First-principles data

compound	space group	case	theory	remark	result
BaZn(CO3)2(11-26) surface	R3, no. 146	-	r2SCAN+rVV10	-	surface energy 0.69 J/m^2
Sr3V2O7	I4/mmm, no. 139	-	r2SCAN+U	-	mass density 5.29 g/cm3
ordered AgGaTe0.5S1.5	C2, no. 5	-	HSE06 hybrid DFT	-	computed band-gap energy 1.97 eV
AgRhS2	R3m, no. 160	-	r2SCAN meta-GGA	the crystal is unstable	energy change ΔE on losing sulfur as a solid 0.28 eV per S atom
RbBaSiO3(OH)	P2_1, no. 4	-	r2SCAN meta-GGA	-	rigidity modulus 29 GPa; Young modulus 74 GPa
Ca3N2	C2/m, no. 12	-	r2SCAN meta-GGA	-	magnetic moment 0.00 Bohr magnetons per atom
Heusler Co2FeSn	Fm-3m	(331) surface	r2SCAN meta-GGA	-	surface energy 1.90 J/m^2
Ba3Ta4O12	P-6m2, no. 187	-	r2SCAN meta-GGA	-	compression modulus 129 GPa